Simulation summary

Calculations on Y2Pd4Sn (R-3m) with DFT (PBEsol) yield a bulk modulus B_0 of 109 GPa. Calculations on BaScAuS₃ (Cmcm) with DFT (PBEsol) yield a bulk modulus B_0 of 63 GPa. Calculations on Ba₂BiI (R-3m) with SevenNet-l3i5 (machine-learned potential) (remark: doubtful: it relaxed to a cell whose proportions differ from the given one's by over 8%) yield a bulk modulus B_0 of 20 GPa. With PET-OMat-S (machine-learned potential), we obtain for MgHfPt₂Bi₂ (I-42d) a bulk modulus B_0 of 92 GPa. With DFT (PBEsol), we obtain for CaLaCo₄P₄ (P4/mmm) a bulk modulus B_0 of 124 GPa. Calculations on Sc₅RuPd₄ (P4/mmm) with DFT (PBEsol) yield a bulk modulus B_0 of 131 GPa. With HSE06 hybrid DFT, we obtain for Ba₂Mn₂AlIn₅ (I4/mmm) (remark: not the ground state; doubtful) a bulk modulus B_0 of 20 GPa. Calculations on Cs₂BaCdHgS₄ (Cm) with PET-OMAD-S (machine-learned potential) yield a bulk modulus B_0 of 21 GPa.